First-principles data

1. hexagonal La2O3 [P-3m1], N on O's site next to Si on La's site, charge -1, spin 1/2, on the O site with 4 La at a mean 2.39 Å, about C1 symmetry: HSE (remark: this charge is never the stable one; the cell is far too small for this state) net spin on all the La atoms 0.54 electrons, net spin on all the N atoms 0.00 electrons, net spin on all the O atoms 0.45 electrons, net spin on all the Si atoms 0.00 electrons